Computed values

| Compound | Space group | System | Functional | Result |
|---|---|---|---|---|
| Cd$_2$Au$_3$Si | R$\bar{3}$m, No. 166 | using the Cd$_2$Ni$_3$Si cell parameters | HSE | density of states within about 0.2 eV of the Fermi level 0.154 states/eV per atom |
| YInOSe$_2$ | P4/nmm, No. 129 | - | GGA-PBEsol | formation energy -1.8 eV/atom |